Q: What does transition-state theory on rev-vdW-DF2//r2SCAN+rVV10 (no better than guessing on published processes) give for the initial uptake of bis(acetylacetonato)dioxomolybdenum with no inhibitor on Cu2O(100) with 5.6 bridging OH per nm² (a model of copper's native oxide) versus amorphous Si3N4 with 4.3 NH2 and 4.3 NH per nm² (precursor at 10 Pa) (remark: this method missed its lab check on sticking probabilities; first steps on ideal surfaces, not a film's selectivity; one patch of a glass that a learned potential made; the slab has a lower form; this approach missed its lab check on selectivity; uptake on Si3N4 may be too low; uptake on oxidised Cu may be too high)?
A: The log₁₀(r(oxidised Cu)/r(Si₃N₄)), T = 150 °C is 0.9, the log₁₀(r(oxidised Cu)/r(Si₃N₄)), T = 250 °C is 0.6 and the log₁₀(r(oxidised Cu)/r(Si₃N₄)), T = 350 °C is 0.4.